First-principles data

| Compound | Symmetry | System | Functional | Remark | Result |
|---|---|---|---|---|---|
| Cd2 S3 Zn1 | P3m1, no. 156 | - | WC | - | computed smallest direct gap 1.113 eV |
| ordered Zr0.5Ti0.5O2 | Cmmm, no. 65 | (100) plane strained biaxially by -1.6% | LDA | - | energy relative to the unstrained cell 10.65 meV/atom; mean in-plane stress, positive in tension -9.806 GPa |
| InSb3Se2Te4 | Cm | - | PBE+D3(BJ) | - | mean distance from the In site to its 6 nearest neighbours 2.989 Å |
| Ba1 S3 Zr1 | P6_3/mmc, no. 194 | - | PET-OMat-S (machine-learned potential) | without LO-TO splitting | highest zone-center phonon frequency 354 cm-1 |